First-principles data

When ThIrI (P4/nmm) is calculated with r2SCAN+rVV10, the E_form is -1.1 eV/atom.
We ran r2SCAN+U on KMo2O6Sr (I-4m2) and found that its atomic volume is 13 Å^3/atom.
When FeLaNa2O6 (P21/m) is calculated with r2SCAN+U, the computed min. direct gap is 0.77 eV.
When Li10Ni2Pt3Sb5 (C2) is calculated with r²SCAN, the atomic volume is 15 Å^3/atom.
When K2AuAs (P-3m1) is calculated with r2SCAN+rVV10, the atomic volume is 29 Å^3/atom.
When NbTi (Pm-3m) is calculated with r²SCAN, the highest magnetic moment on any atom is 0.92 Bohr magnetons, the magnetisation μ0M is 0.00 T, the absolute value of the spin polarization at EF is 0.0 % and the energy gain of the FM state over the most stable alternative spin configuration is -38 meV per magnetic atom.
When CeGeNi (Pnma) is calculated with r²SCAN, the highest magnetic moment on any atom is 0.54 Bohr magnetons, the magnetisation μ0M is 0.00 T, the absolute value of the spin polarization at EF is 0.0 % and the energy gain of the FM state over the most stable alternative spin configuration is -17 meV per magnetic atom.
We ran r²SCAN on strontium iron arsenide (I4/mmm) and found that its E_form is -0.6 eV/atom.